Calculated properties

Task: estimate the r2SCAN+rVV10 result for the reaction O-H* + Ru(EtCp)2 → O-Ru(EtCp)* + EtCpH (Ru(EtCp)2 = bis(ethylcyclopentadienyl)ruthenium) at a full inhibitor layer of trimethoxy(propyl)silane (bound by Si(nPr)(OMe)3 + H* → SiC5H13O2* + CH4O; 2.3 per nm²) on hydroxylated monoclinic ZrO2(-111), with 4.5 bridging OH per nm² (1.33 nm² cell) (remark: not checked against measurements; from a constrained structure, not a true saddle).
Answer: energy of the transition state with respect to the separated reactants 3.97 eV, transition-state energy relative to the adsorbed state 4.65 eV and ETS(inhibited) − ETS(uninhibited), each at its best site 3.18 eV

Task: estimate the ωB97M-V//ωB97X-D3(BJ) result for gaseous GeH2(NEt2) (name: (diethylamido)dihydridogermanium) (remark: not checked against measurements).
Answer: IE_ad 6.30 eV

Q: What does rev-vdW-DF2 give for TaH3Cp2 adsorbed on Si-terminated TaSi2(10-12) (remark: this method missed its lab check)?
A: The adsorption energy E_ads (negative = bound) is -1.38 eV and the formation energy, ΔE_form, using solid Ta, CH4 gas and H2 gas as references is 9.50 eV.

Task: estimate the HSE06 on r2SCAN geometries result for a hydroxyl's O at interstitial H (charge +1) in amorphous mixed oxide of indium, gallium and zinc in the atomic proportions 3:1:2 (remark: such values missed their lab check; a learned potential made the glass; some sites aren't minima in HSE06; some sites include a lasting rearrangement of the glass).
Answer: size of the quadrupole coupling C_Q of ¹⁷O (mean over the 5 sites where it's bonded to 3 In) 5.33 MHz

Q: What does LDA on r2SCAN+rVV10 geometries give for the 180° domain wall on (11-20) in wurtzite Zn0.917Cd0.083O (the armchair inversion boundary, one random arrangement of 240 sites) (remark: not checked against measurements)?
A: The domain wall energy density is 205 mJ/m² and the mean areal energy barrier for flat-wall motion over one step is 143 mJ/m².

Task: estimate the optB88-vdW//r2SCAN+rVV10 result for the reaction O-H* + SiPh(OMe)3 → O-SiPh(OMe)2* + MeOH (SiPh(OMe)3 = trimethoxy(phenyl)silane) on methylated a-SiO2 (SiOCH model) with 2.8 Si-CH3 and 1.4 OH per nm² (1.45 nm² supercell) (remark: not checked against measurements; one patch of a glass that a learned potential made; the slab may have a lower form).
Answer: reaction energy from the separated reactants to the adsorbed products -1.26 eV, ΔEr for non-interacting reactants going to non-interacting products -0.71 eV, net reaction energy with reactants and products at infinite separation and the surface annealed -0.93 eV and gaseous product desorption energy 0.55 eV

Task: estimate the rev-vdW-DF2//r2SCAN+rVV10 result for the etch reaction ZnF2(s) + 2 H2(g) → ZnH2(g) + 2 HF(g) of bulk crystalline ZnF2 [P42/mnm] (remark: only r2SCAN+rVV10 has a lab check's verdict).
Answer: overall reaction energy, normalized per atom removed 3.16 eV

Q: What does RPBE//r2SCAN+rVV10 give for the reaction Ga (second layer) + Si (top layer) → Ga (top layer) + Si (second layer) (direct exchange between the top two layers; the two bonded atoms swap places directly, with no adatom or vacancy to help) on clean Si(001)-(2×1) surface (2.36 nm² surface cell) (remark: not checked against measurements; a bare dimer is flat rather than buckled in some state; its electronic state is in doubt)?
A: The ΔE‡ is 0.93 eV, the ΔE‡_rev is 1.50 eV and the overall reaction barrier, maximum energy rise from any state to a subsequent state is 0.93 eV.